Simulation summary

| Formula | Space group | System | Functional | Result |
|---|---|---|---|---|
| CaPtPdIn | F4̄3m, no. 216 | - | r2SCAN | density of states N(E) averaged over approximately E_F ± 0.2 eV 0.448 states/eV per atom; Fermi-surface average of v_F 7.668 10⁵ m/s |
| Y₄ZnSe₃ | I4/mmm, no. 139 | Vac_Y (q = 0) center (next to 5 Se and 1 Zn), simulation box of 32 atoms | r2SCAN+SOC | density of states N(E) averaged over approximately E_F ± 0.4 eV 0.487 states/eV per atom |